Simulation summary

We ran PBEsol on the band of the bend of OH bonded to Si (mixed with the Si-O stretch of OH bonded to Si; motion of the slab's own bonds; 5 modes per cell) at the reacting site after the step Sn-O-H* + HfCl4 → Sn-O-HfCl3* + HCl (earlier: SnCl4 binds at O-H and loses Cl as HCl, then H2O replaces the grafted group's Cl with OH, releasing HCl (three times)) on α-cristobalite SiO2(101) with 4.9 single silanols per nm² (1.6 nm² cell) (remark: not checked against measurements; the product may have lower forms; rough, from few k-points) and found that its in-plane infrared intensity Ix + Iy per cell is 600 km/mol. When a C atom (bonded to 2 O) of intact adsorbed CO2 on fluorinated m-HfO2(001) with 7.6 bridging F/nm² (0.95 nm⁻² coverage) is calculated with r²SCAN on r²SCAN+rVV10 geometries (remark: one of several forms of this termination; the surface is metastable, as it has a lower form), the ground-state partial charge on C from Bader analysis is 2.25 e.